First-principles data

- Sr2Nb2O7 (Cmc2_1), under biaxial strain of -1.5% in the (100) plane: PBEsol E_strained − E_unstrained 3.621 meV atom⁻¹, average in-plane normal stress (+ tensile, − compressive) -2.588 GPa